Simulation summary

amorphous gallium-zinc oxide (1:2 Ga:Zn), O atom (bonded to 1 Ga and 2 Zn at 1.84 to 1.90 Å), quenched structure 3, no defects by r²SCAN (remark: such values missed their lab check; a learned potential made the glass) => quadrupole coupling C_Q of ¹⁷O 5.24 MHz, field-gradient asymmetry η 0.26
amorphous multicomponent oxide with In, Ga and Zn cations in a mole ratio of 1:2:1, O atom (bonded to 2 In and 1 Ga; 2.83 Å from the defect) at an O vacancy holding one H (charge -1; as H on metal; the missing O was bonded to 1 In and 2 Ga; nearest metals Ga at 1.7 Å, Ga at 2.1 Å, Ga at 2.5 Å, In at 3.2 Å and In at 3.4 Å) by HSE06 on r²SCAN geometries (remark: such values missed their lab check; a learned potential made the glass; metals trap two of the electrons, and in HSE06 such forms are almost never as stable as charge +1; includes a lasting rearrangement of the glass) => quadrupole coupling C_Q of ¹⁷O 5.90 MHz